Compound & System & Functional & Remark & Shortest Ga-O bond distance (Ga coordination number 4) [angstrom] & Maximum Ga-O distance for Ga with 4 neighbors [angstrom] & Shortest Ga-O bond distance (Ga coordination number 6) [angstrom] & Maximum Ga-O distance for Ga with 6 neighbors [angstrom] \\
\hline
an α-In2Se3-type monolayer of Ga2O3 & relaxed from a polar start, fourfold metal below and sixfold above & r2SCAN+rVV10 & not checked against measurements & 1.78 & 1.88 & 1.89 & 2.18 \\